Computed values

Q: What does r2SCAN+rVV10 give for As3 In4 Te1 (#121)?
A: The G is 9 GPa and the modulus of elasticity in tension is 26 GPa.

Task: estimate the DFT (r2SCAN) result for BaMn4O8 (I4/m).
Answer: G 62 GPa and modulus of elasticity in tension 167 GPa